Simulation summary

MoP (molybdenum phosphide) (P$\bar{6}$m2), interstitial Cr diffusion
functional: optB86b-vdW on r2SCAN geometries
remark: not checked against measurements
E$_m$ along [001]: 1.02 eV
3D migration barrier: 1.74 eV
transition-state solution energy of Cr, highest saddle, vs. elemental bulk Cr: 5.68 eV

amorphous InZnO_x (In/Zn = 1/2), O atom (bonded to 1 In and 3 Zn; 3.64 Å from the defect) at interstitial H (charge -1; as H on metal; nearest metals Zn at 1.8 Å, In at 2.0 Å, In at 2.1 Å, Zn at 2.9 Å and Zn at 2.9 Å)
functional: DFT-r2SCAN
remark: not checked against measurements; a learned potential made the glass; usually not the lowest form at this charge; includes a lasting rearrangement of the glass; without the cell's charged background, about 0.2 eV higher per unit of positive charge; with the core hole its sign may differ
O 1s binding energy shift in the initial-state approximation, relative to the O mean in the pristine film: 0.05 eV
O 1s binding energy shift without final-state effects, relative to the same atom in the absence of the defect: -0.25 eV

the reaction CH3O* → HCHO* + H* on N-terminated ε-TaN(10-11)
functional: optB88-vdW//rev-vdW-DF2
remark: not checked against measurements
Δ$_r$E for separately adsorbed species: -0.62 eV

protonolysis reaction RuCl4(g) + H2O2(g) → Ru(OOH)Cl3(g) + HCl(g)
functional: transition-state theory with Eckart tunneling on r2SCAN-D4//ωB97X-D3(BJ)
remark: the same calculation in ωB97M-V missed its lab check on rates; a ground state's spin is unsure; spin-contaminated; part of the path wasn't followed, so the barrier may be higher
common logarithm of the high-pressure limiting rate coefficient in cm³ molecule⁻¹ s⁻¹ at 100 °C: -13.4
common logarithm of the high-pressure limiting rate coefficient in cm³ molecule⁻¹ s⁻¹ at 200 °C: -13.5
common logarithm of the high-pressure limiting rate coefficient in cm³ molecule⁻¹ s⁻¹ at 300 °C: -13.6
common logarithm of the high-pressure limiting rate coefficient in cm³ molecule⁻¹ s⁻¹ at 400 °C: -13.5

Dy$_2$O$_3$ (dysprosia) (Ia$\bar{3}$), point defect Ni$_{i}$
functional: G0W0@r2SCAN + r2SCAN relaxation energies
remark: a lower state may be missing; less sure for a partly filled d or f shell; the host's gap may be too narrow; not converged with the cell's size; not checked against measurements
charge-state transition level (1+/0) referenced to the VBM: 3.75 eV

amorphous In-Ga-Zn oxide (In:Ga:Zn = 1:2:1), O atom (bonded to 3 In and 1 Ga at 1.92 to 2.38 Å), defect-free, quenched sample 8
functional: r2SCAN with semicore states
remark: such values missed their lab check; a learned potential made the glass
C_Q(¹⁷O): 1.55 MHz

hydroxylated α-Al$_2$O$_3$(0001) slab carrying 15.3 bridging OH groups per square nanometre, reaction O-H* + Al(iPr)3 → O-Al(iPr)2* + C3H8 (first ligand exchange), 1.37 nm² supercell
functional: r2SCAN+rVV10
vibrational zero-point contribution to the adsorption energy ΔE$_{ads}$ in the pre-reaction complex: -0.01 eV
ΔZPVE from isolated reactants to isolated products: 0.02 eV

bare W(110) slab, C atom (bonded to 3 H and Al) of intact adsorbed AlMe2Cl, at a coverage of 0.88/nm²
functional: RPBE ΔSCF on r2SCAN+rVV10 geometries
remark: not checked against measurements; at best metastable, as a reacted form is lower
vacuum-referenced C 1s BE shift (adsorbate-free substrate's work function added) from the vapor-phase Me2AlCl value for C with bonds to 3 H and Al: -1.99 eV

palladium at the coincidence-lattice interface of molybdenum (110) with the (0001) face of β-phase Si$_3$N$_4$, A = 1.05 nm² per solute, coincidence lattice of 15:2 surface meshes, azimuthal rotation 19.5°, Si$_3$N$_4$ strained by 3.6% and 1.5%
functional: DFT-r2SCAN
remark: this method missed its lab check; an idealized interface, with no sites tried inside the Si3N4; the fracture surfaces are metastable
effect of solute on work of separation, per solute atom, Rice-Wang (positive = cohesion-enhancing, negative = embrittling), Mo-side fracture surface carrying the solute: 0.42 eV
Δ(2γ_int), solute on the Mo fracture surface: 0.06 J/m2

4H-silicon carbide (P6$_3$mc), H$_{i}$–As$_{Si}$ complex, quasi-cubic (k) Si site, total magnetic moment 1 μB for q = +1 and 0 μB for q = 0, metastable configuration for q = 0
functional: DFT-HSE06
remark: one charge is never the lowest (negative U)
configuration coordinate displacement ΔQ for the +1/0 transition: 1.39 amu^½ Å
peak atomic displacement for the +1/0 charge-state pair: 0.26 Å

(2×2)-O/Ru(0001), 0.25 ML in hcp hollow sites, band of the antisymmetric Ru-O stretch of O bonded to C and three Ru (one mode per cell) at the reacting site after the step MeOH → OMe* + H* (MeOH dissociates at a bond to H), cell area 1.0 nm²
functional: r2SCAN+rVV10
remark: such values missed their lab check in r2SCAN+rVV10; the product may have lower forms
harmonic normal-mode frequency: 369 cm⁻¹
harmonic wavenumber ν̃ of the deuterated analogue (D instead of H): 354 cm⁻¹

amorphous InGaZnO4 with 6.9 OH per nm², Ga atom (bonded to 3 N, and to O of the surface) of intact adsorbed Ga(NMe2)3, coverage 0.86 per nm²
functional: PBEsol ΔSCF on r2SCAN+rVV10 geometries
remark: its lab check passed, but had no case like this; one small patch, and a learned potential made the glass; the surface is metastable, as it has a lower form; a bond of the surface opens
Ga 2p3/2 relative binding energy (substrate line set to zero): 0.34 eV

Mn in place of Ni at the NiAl(110) / 3C-SiC(111) (Si-terminated) coincidence interface, A = 1.16 nm² per solute, coincidence lattice of 10:14 surface meshes, azimuthal rotation 10.9°, SiC strained by 1.4% and -0.6%
functional: RPBE
remark: the same calculation in r2SCAN missed its lab check; an idealized interface, with no sites tried inside the SiC
change in Griffith work of interfacial separation per solute atom (Rice-Wang, negative if embrittling), solute on the NiAl fracture surface: 0.56 eV

OH precursor or reactant on an unpassivated monoclinic WO$_3$(001) surface, 0.92 intact molecules per nm²
functional: HSE06-D3//r2SCAN+rVV10
remark: not checked against measurements
adsorption energy, negative when adsorption is favourable: -0.66 eV

AlN:Ca,Zr (8.33 and 8.33 cat%, respectively), layered hexagonal structure with the layers fixed flat, pinned to the wurtzite polymorph's (0001) surface mesh, biaxial in-plane strain of +1%, cation disorder from a single Al$_{40}$Ca$_4$Zr$_4$N$_{48}$ SQS
functional: HSE06 on r2SCAN+rVV10 geometries
remark: not checked against measurements
highest occupied level with respect to that of the wurtzite film, using the anions for alignment: 0.83 eV
conduction-band edge referenced to that of the wurtzite film, with anion-site alignment: -0.01 eV

interstitial hydrogen in amorphous indium silicon oxide (In:Si = 5:1), averaged across sites
functional: DFT-r2SCAN
remark: a learned potential made the glass; not checked against measurements
E$_m$,min for one proton hop to another O, q = +1: 0.67 eV

alpha-silicon nitride, point defect Ti$_{Si}$, 6c Wyckoff site, 4 N neighbors, mean distance 1.74 Å
functional: DFT-r2SCAN
remark: the spin is unsure
number of unpaired electrons in the -3 charge state: 1

the gas-phase protolysis WH2Cp2 + CH3CH2OH → WH2(CH3CH2O)Cp + CpH
functional: transition-state theory with Eckart tunneling on ωB97M-V//ωB97X-D3(BJ)
remark: this method missed its lab check on rates; part of the path wasn't followed, so the barrier may be higher
log10 of the per-collision reaction probability at 100 °C in the high-pressure limit: -26.7
log10 of the per-collision reaction probability at 200 °C in the high-pressure limit: -22.4
log10 of the per-collision reaction probability at 300 °C in the high-pressure limit: -19.5
log10 of the per-collision reaction probability at 400 °C in the high-pressure limit: -17.5

bare wurtzite ZnO(10-10), Cl atom (in Cl3Si; bonded to Si; Cl-Si 2.07 Å; one of 2 alike) of the adsorbed product of the step Si2Cl6 → SiCl3* + SiCl3* (SiCl3 = trichlorosilyl), coverage 0.75 per nm²
functional: HSE06 ΔSCF on r2SCAN+rVV10 geometries
remark: its lab check passed, but had no case like this; the product may have lower forms
Cl 2p3/2 binding energy (referenced to the vacuum level of the adsorbate-free surface, calibrated to one measured line): 204.52 eV

In3AlAs4 (P-43m), Cd on Al's site, an ordered alloy, in the growth that favours it most, with chemical potentials relative to the elements of -0.17 eV for Cd and -1.1 eV for Al
functional: r2SCAN+rVV10 with HSE06 band edges + a hydrogenic model with r2SCAN's band mass
remark: not checked against measurements
formation energy E$_f$ of the defect with charge 0 for a Fermi level at the top of the valence band: 0.82 eV

Si vacancy near the interface of pseudomorphic Si on Si$_{0.75}$Ge$_{0.25}$(001), 2.0 Å into the Si from interface 1, at a site bonded to 4 Si, Fermi level at the VBM of Si0.75Ge0.25, against Si
functional: DFT-HSE06
remark: one site in one model; not checked against measurements
defect formation energy in charge state -2: 5.43 eV

Hf(CH$_3$O)(CH$_3$) adsorbed on the Hf/N-terminated HfN(100) surface
functional: rev-vdW-DF2
net Bader charge of the adsorbate: -0.28 e
work function shift on adsorption at 1 adsorbate per 1.03 nm²: -0.17 eV
highest harmonic vibrational frequency of the adsorbate: 2995 cm⁻¹

a-In–Ga–Zn–O with cation ratio In:Ga:Zn = 2:3:1, Ga atom (bonded to 4 O; 2.90 Å from the defect) at interstitial H (charge +1; as a hydroxyl; nearest metals Ga at 2.4 Å, Ga at 2.5 Å, Ga at 2.9 Å, Ga at 2.9 Å and In at 3.4 Å)
functional: LAK on r2SCAN geometries
remark: such values missed their lab check; a learned potential made the glass
⁷¹Ga C_Q: 25.4 MHz

C-type yttria, V$_{Y}$–Si$_{Y}$ complex, charge -1, spin 1/2, on the Y site with 6 O at a mean 2.28 Å and the Y site with 6 O at a mean 2.28 Å, about C1 symmetry, nucleus: O with 4 Y at 2.21 to 2.33 Å, 2.78 Å from the atom with the most spin
functional: r2SCAN on HSE06 geometries
remark: this charge is never the stable one
¹⁷O quadrupole coupling constant: 0.88 MHz
∫(ρ↑ − ρ↓) dV over the atom's Voronoi cell: 0.051 electrons